DFT results

r2SCAN meta-GGA predicts that a neutral Ga vacancy defect (site 3 of 3) in Mg2PdGa8 (No. 123) (33 atoms per supercell, pure elements as reference) has an energy of formation of 0.39 eV.